Calculated properties

TPSS run on Al8As7Sb [Pm], +1.2% uniaxial strain along [010] finished: calculated Eg (direct) = 1.385 eV